Simulation summary

Calculations on BaRu2O6 (space group P-31m) (transition: Néel) with r2SCAN linear response yield a mean-field Néel temperature T_N from linear-response theory of 922 K, a Weiss temperature from linear-response exchange parameters of -927 K, a spin-wave bandwidth (linear response) of 202 meV and a spin-wave speed c from linear-response exchange parameters of 71.4 km/s.